ordered Ge0.7Si0.3 (Cm), neutral Si vacancy (V_Si) (site 1 of 2), cell size N_atoms = 30 by LAK → calculated largest Eg near the Fermi energy 0.278 eV, calculated E_gap (HOMO-LUMO) 0.000 eV
ordered Mg0.25Zn0.75S0.5Se0.5 (P3m1), (11-20) slab, 4.0 Å thick layer by r2SCAN meta-GGA → electron affinity χ 3.07 eV
Al2Ru3Si (P-3m1) by DFT (PBEsol) → density ρ 8.337 g/cm³, mean NN distance 2.530 Å, unit-cell edge length a 4.163 Å, c lattice constant 5.113 Å, Al–neighbour distance averaged over the 8 closest atoms 2.561 Å, Si–neighbour distance averaged over the 8 closest atoms 2.536 Å
ordered Ga0.5Al0.5As (Cm), (0 1 0) slab, 8.0 Å thick layer by HSE06@PBE → IP 5.72 eV
Ti5C2N3 (Immm), (0 1 0) slab, 8.5 Å thick layer by DFT (PBE) → density of states within about 0.2 eV of the Fermi energy 0.303 states/eV per atom
GaB2N3 (Imm2) by r2SCAN meta-GGA → ΔEf -0.90 eV/atom
PtRuNb2 (P4/mmm), (1 1 0) slab, 6.0 Å thick layer by r2SCAN meta-GGA → mean NN distance 2.670 Å, extent of the slab's atomic coordinates along the surface normal 4.024 Å, minimum distance between any two atoms 2.614 Å
ordered InBr0.25Cl0.25I0.5 (Cm) by DFT (PBE) (remark: doubtful) → hole eff. mass (directional harmonic avg.) 0.271 m_e
TlAlPAs (R3m), Sn substituting for Tl (next to 1 As and 3 P), 1 in 8 by DFT-LDA (remark: doubtful: it includes the strain energy of another functional's geometry) → substitutional energy -0.04 eV
NbTa2C3 (Immm), (0 0 1) slab, 19.0 Å thick layer by DFT (PBE) → density of states within about 0.2 eV of the Fermi energy 0.387 states/eV per atom
Zn2SnSiN4 (Pc) by MACE-MPA-0 (machine-learned potential) → modulus of rigidity (Hill average) 79.17 GPa, Young's modulus (Voigt–Reuss–Hill average) 202.5 GPa, highest Γ-point phonon frequency of the simulation cell 753.2 cm⁻¹
ordered Ga0.8Al0.2As (R3m) by PBEsol0 → calculated largest Eg near the Fermi energy 2.031 eV, calculated E_gap (HOMO-LUMO) 2.031 eV [experiment: Ga0.8Al0.2As (alloy, F-43m): band gap 1.7 eV (film, host layers of quantum well solar cell)]